When monoclinic TlCuRhCl6 in C2, No. 5 is calculated with r2SCAN+rVV10, the electron density of states mass is 4.3 m_e, the effective density of conduction states at 300 K is 2.2e+20 per cm³, the distance to the next conduction band of its spin is 1.31 eV, the distance to the conduction bottom of the other spin is 1.25 eV, the hole mass is 3.7 m_e and the hole density of states mass is 2.5 m_e.